First-principles data

Task: estimate the r2SCAN result for Zn2Zr4ON (space group Amm2).
Answer: formation energy from the elements -1.32 eV atom⁻¹

Q: What does HSE06 give for GaGeSb (space group R-3m) (remark: doubtful: it includes the strain energy of another functional's geometry)?
A: The formation energy from the elements is -0.07 eV atom⁻¹.

Task: estimate the PET-OMAD-S (machine-learned potential) result for Hg3ZnGe2Te8 (space group C2).
Answer: formation energy from the elements -0.11 eV atom⁻¹

Task: estimate the AM05 result for ZnMgSrGe2 (space group I-4m2) (remark: doubtful: it includes the strain energy of another functional's geometry).
Answer: formation energy from the elements -0.42 eV atom⁻¹

Task: estimate the PET-OMat-S (machine-learned potential) result for SnPb5S4Se2 (space group P-3m1).
Answer: formation energy from the elements -0.53 eV atom⁻¹

Q: What does LDA give for Li2Ba2SbBi (space group P-6m2) (remark: doubtful: it includes the strain energy of another functional's geometry)?
A: The formation energy from the elements is -0.94 eV atom⁻¹.

Q: What does HSE06 give for RaBe2P2 (space group I4/mmm)?
A: The formation energy from the elements is -0.75 eV atom⁻¹.

Task: estimate the r2SCAN result for Sr2Pt8SbP11 (space group P1).
Answer: formation energy from the elements -0.87 eV atom⁻¹

Q: What does HSE06 give for Ga6Mn5 (space group Immm) (remark: doubtful: it includes the strain energy of another functional's geometry)?
A: The formation energy from the elements is -0.03 eV atom⁻¹.

Q: What does PBEsol give for InCsBr2 (space group C2/c)?
A: The formation energy from the elements is -1.29 eV atom⁻¹.

Q: What does LDA give for Ga2AlLi3S6 (space group Cm)?
A: The formation energy from the elements is -1.10 eV atom⁻¹.

Q: What does HSE06 give for CsVP2S7 (space group C2)?
A: The formation energy from the elements is -0.80 eV atom⁻¹.

Task: estimate the r2SCAN result for Nb3Ti3GeSi2 (space group P-62m).
Answer: formation energy from the elements -0.69 eV atom⁻¹

Q: What does r2SCAN give for HfSnSe2Te2 (space group C2/m) (remark: doubtful: it includes the strain energy of another functional's geometry)?
A: The formation energy from the elements is -0.72 eV atom⁻¹.

Task: estimate the r2SCAN result for Zn7S5Te2 (space group Cm).
Answer: formation energy from the elements -0.83 eV atom⁻¹

Task: estimate the PET-OMat-S+D3(BJ) (machine-learned potential) result for Hg2AgBSe4 (space group I-4).
Answer: formation energy from the elements -0.09 eV atom⁻¹

Q: What does MACE-MPA-0+D3(BJ) (machine-learned potential) give for GaCuSr2O3S (space group P4/nmm)?
A: The formation energy from the elements is -2.19 eV atom⁻¹.

Task: estimate the r2SCAN result for Hf2ZrCo4Si4 (space group Immm).
Answer: formation energy from the elements -0.78 eV atom⁻¹

Task: estimate the PBEsol result for AlNi2Si2Ge (space group P21).
Answer: formation energy from the elements -0.46 eV atom⁻¹

Q: What does LDA give for Ga8TeSe3S4 (space group Cm) (remark: doubtful: it includes the strain energy of another functional's geometry)?
A: The formation energy from the elements is -0.58 eV atom⁻¹.

Task: estimate the r2SCAN result for Sn8IrCoRu2Ca4 (space group Cm).
Answer: formation energy from the elements -0.45 eV atom⁻¹

Task: estimate the LDA result for Hf4Te3SeH4I4 (space group R3m) (remark: doubtful: it includes the strain energy of another functional's geometry).
Answer: formation energy from the elements -1.03 eV atom⁻¹

Task: estimate the optPBE-vdW result for Ag5In4 (space group P-1) (remark: doubtful: it includes the strain energy of another functional's geometry).
Answer: formation energy from the elements 0.04 eV atom⁻¹

Q: What does BLYP give for alpha-Na2CO3 (remark: doubtful: it includes the strain energy of another functional's geometry)?
A: The formation energy from the elements is -1.79 eV atom⁻¹.
In experiments on Na2CO3 (C2/m), the formation enthalpy is -1130.7 kJ/mol (298.15 K).